CoRh3Sb4P4 (P1), at the lattice parameters of CoRh3As4P4
functional: r²SCAN
remark: doubtful
directional harmonic mean hole mass ⟨1/mh*⟩⁻¹: 0.390 m_e

Zn7Se6Te (R3m)
functional: GGA-PBEsol
directional harmonic mean hole mass ⟨1/mh*⟩⁻¹: 0.263 m_e

alpha-nitrogen (N), sheared by +0.75% between the [001] and [110] axes
functional: rev-vdW-DF2
remark: doubtful
directional harmonic mean hole mass ⟨1/mh*⟩⁻¹: 7.398 m_e

Cs2IrF5 (cesium iridium fluoride) (P4/mmm)
functional: HSE
remark: doubtful
directional harmonic mean hole mass ⟨1/mh*⟩⁻¹: 4.454 m_e

Al2Se5 (aluminum selenide) (C2/m)
functional: HSE06+D3
remark: doubtful
directional harmonic mean hole mass ⟨1/mh*⟩⁻¹: 0.843 m_e

C9H5N (P-1), -1.5% biaxial strain in the (001) plane
functional: r2SCAN+D3(BJ)
directional harmonic mean hole mass ⟨1/mh*⟩⁻¹: 5.382 m_e
energy relative to the unstrained structure: 0.271 meV per atom
average in-plane normal stress (+ tensile, − compressive): -0.283 GPa

C12H8AgN5O3 (C2)
functional: HISS+SOC
remark: doubtful
directional harmonic mean hole mass ⟨1/mh*⟩⁻¹: 4.909 m_e

ordered NaTaSe1.5S0.5 (P3m1), ε_biax = +2% in the (0001) plane
functional: r²SCAN
directional harmonic mean hole mass ⟨1/mh*⟩⁻¹: 0.654 m_e
energy relative to the unstrained structure: 8.568 meV per atom
average in-plane normal stress (+ tensile, − compressive): 3.507 GPa

Cs2MoOBr5 (I4mm)
functional: BEEF-vdW
directional harmonic mean hole mass ⟨1/mh*⟩⁻¹: 2.539 m_e
largest on-site spin moment: 0.836 μ_B

ZrSn3S8 (P3m1)
functional: r2SCAN+D3(BJ)
remark: doubtful
directional harmonic mean hole mass ⟨1/mh*⟩⁻¹: 0.430 m_e

CsBe4As3 (cesium beryllium arsenide) (P4/mmm)
functional: GGA-PBEsol
directional harmonic mean hole mass ⟨1/mh*⟩⁻¹: 0.245 m_e
GH: 36.65 GPa
E_VRH: 88.18 GPa
elastic stiffness constant C11: 132.6 GPa
elastic stiffness constant C12: 7.57 GPa

C12H8O2S (C2/c), external pressure of 1 GPa
functional: GAM
directional harmonic mean hole mass ⟨1/mh*⟩⁻¹: 2.776 m_e